Compound & Symmetry & Functional & Work of adhesion Wad on Al(111) (r2SCAN) [J/m²] & r2SCAN interface energy with Al(111) [J/m²] & Wetting ratio with the aluminum (111) surface calculated using the r²SCAN meta-GGA \\
\hline
Ca2CuAl4Ge2 & I4/mmm & DFT-r2SCAN & 0.93 & 0.53 & 0.494 \\